DFT results

SiC (carborundum) in #216, interstitial Na at the core of the pure-edge Lomer dislocation with Si core atoms, Burgers vector 1/2⟨110⟩, line along ⟨110⟩, glide plane (001), core structure: 5/7 ring, one defect per 12.3 Å of line
functional: r2SCAN
remark: the crystal between the cell's cores is strongly sheared
distance between sodium and its closest atom in the bulk, charge +1: 1.99 Å
Lowdin charge of Na, bulk defect in charge state +1: 0.80 e

ZnTe (zinc telluride) in #216, Na substituting for Zn at the Te core of a 30° Shockley partial, Burgers vector 1/6⟨112⟩ on the (111) glide plane, line ∥ ⟨110⟩, lowest core energy found, defect spacing 17.3 Å along the line
functional: r2SCAN
Na nearest-neighbour distance at the dislocation core (q = +1): 2.88 Å
q_Löwdin(Na) at the dislocation core, defect charge q = +1: 0.60 e
core-centre distance of the minimum-energy site, charge +1: 0.4 Å
Voronoi excess volume, before segregation, of its most favourable core site at charge +1: -2.2 %

Na_i in amorphous Sc2O3, charge state +1, averaged over the lowest-energy site in each cell
functional: r2SCAN
remark: this method missed its lab check; a learned potential made the glass
d_NN of Na: 2.15 Å